- amorphous InGaZnO4 with 6.9 OH per nm², surface Zn atom (bonded to 3 O, and to O of the adsorbate; 0.8 Å below the adsorbate-free surface's top heavy atom) beside intact adsorbed MoO2Cl2, coverage 0.86 per nm²: PBEsol ΔSCF on r²SCAN+rVV10 geometries (remark: its lab check passed, but had no case like this; one small patch, and a learned potential made the glass; the surface is metastable, as it has a lower form; partly dissociated, with a bond stretched by over 18%; its calibration, in a metal, may not carry over; at best metastable, as a reacted form is lower; a bond of the surface opens) core-level Zn 2p3/2 binding energy (from the vacuum level of the adsorbate-free surface, calibrated to one measured line) 1025.98 eV
- hydroxylated wurtzite ZnO(0001) with a bridging OH density of 5.6 × 10¹⁴ cm⁻²: r²SCAN ΔSCF on r²SCAN+rVV10 geometries (remark: the slab has an unscreened polarization field; its calibration, in a metal, may not carry over) core-level Zn 2p3/2 binding energy (interior line, about 5 Å deep, from the vacuum level, calibrated to one measured line) 1024.07 eV